- MgOSc$_{2}$ (space group #160): r2SCAN lattice constant a 3.225 Å, lattice constant c 23.17 Å, density 3.110 g/cm³, mean distance to the nearest neighbour 2.467 Å, shortest distance between two atoms 2.207 Å
- HfTi7N4 (space group Imm2): MACE-MPA-0 (machine-learned potential) volume 13 Å³ per atom
- Al$_{7}$CoIr$_{8}$ (space group #65), middle pair: HISS (remark: doubtful: it includes the strain energy of another functional's geometry) interaction energy of the pair (negative for attraction) 0.508 eV
- Ti5Ir6Zn (space group C2/m), neutral Zn-on-Ti antisite (site 3 of 3), 24-atom cell, from the pure elements: HSE06 (remark: doubtful: it includes the strain energy of another functional's geometry) formation energy 0.1 eV
- LiZnSc4Ni2 (space group P4/mmm): PET-OMat-S (machine-learned potential) volume 18 Å³ per atom
- AlNiPPd$_{4}$ (space group #123), copper replacing palladium, 1 in 16: HSE06 density of states within about 0.4 eV of the Fermi level 0.180 states/eV per atom
- ZrFe4Si2 (space group P42/mnm), (100) surface, 6.8 Å film: r2SCAN magnetic moment 1.6 μB per atom
- TaNi2P2 (space group P-3m1), (10-11) surface, 13.8 Å film: optB86b-vdW calculated band gap 0.0 eV
- MnAuAg (space group I4mm), (100) surface, 6.6 Å film: PBEsol+DMFT largest lasting moment of a d shell in the paramagnet 3.971 μB, largest instantaneous moment of a d shell 4.022 μB
- AlO$_{6}$Sb$_{2}$Sc (space group #160): HSE06 density 5.241 g/cm³, mean distance to the nearest neighbour 1.955 Å, lattice constant a 5.605 Å, lattice constant c 14.37 Å, mean distance from Al to its 6 nearest neighbours 1.953 Å, mean distance from Sc to its 6 nearest neighbours 2.126 Å
- MoN$_{3}$Y (space group #11), (110) surface, 11.9 Å film: r2SCAN electron affinity 4.0 eV
- As$_{2}$LaLi$_{3}$, slab cut parallel to the (10$\bar{1}$0) plane, about 11 Å thick, with Na for the outermost Li: PBEsol mean distance to the nearest neighbour 2.668 Å, height between the outermost atoms 11.24 Å, distance from a replaced site to the nearest atom of the rest of the film 2.790 Å